With r²SCAN ΔSCF, we obtain for chlorine substituting for selenium (Cl_{Se}) in zinc-blende ZnSe in F-43m (charge +1, atom: Se with 4 Zn at 2.41 to 2.48 Å, 4.0 Å from the defect) (remark: such values missed their lab check, which had only other elements) a core-level Se 3d binding-energy shift (relative to the perfect crystal) of 0.40 eV, an initial-state part of the Se 3d shift (relative to the perfect crystal) of 0.39 eV and a final-state (screening) part of the Se 3d shift (relative to the perfect crystal) of 0.01 eV.
With PBEsol ΔSCF on r²SCAN geometries, we obtain for antisite phosphorus on the indium sublattice neighboring selenium substituting for phosphorus (P_{In}–Se_{P}) in zinc-blende indium phosphide in F-43m (charge +1, atom: Se with 3 In at 2.61 to 2.62 Å and 1 P at 3.12 Å, part of the defect) (remark: such values missed their lab check, which had only other elements; one k-point can split like atoms by about 0.3 eV) a core-level Se 3d binding-energy shift (relative to Se on P's site at charge +1) of -0.74 eV.
With r²SCAN ΔSCF on HSE06+D3(BJ) geometries, we obtain for a Se atom (bonded to 1 O at 1.72 Å and 3 W at 2.49 to 2.54 Å; 1.7 Å from the defect's centre; 1.4 Å into the monolayer WSe2 from the interface) at an O dangling bond (backed by one Hf) (charge +1; 0.3 Å into the amorphous HfO2 from the interface) in a stack of a-HfO2 on monolayer WSe2 (remark: atoms' shifts narrowly missed their lab check; one small model of the interface; includes a wider rearrangement of the stack; atoms move off their sites) a core-level Se 3d binding-energy shift (relative to the same atom without the defect) of 2.13 eV.
Calculations on selenium substituting for arsenic neighboring an interstitial hydrogen atom (Se_{As}–H_{i}) in zinc-blende gallium arsenide (charge 0, atom: Se with 3 Ga at 2.49 Å, part of the defect) with PBEsol ΔSCF on r²SCAN geometries (remark: such values missed their lab check, which had only other elements; one k-point can split like atoms by about 0.3 eV) yield a core-level Se 3d binding-energy shift (relative to Se on As's site at charge +1) of -0.64 eV.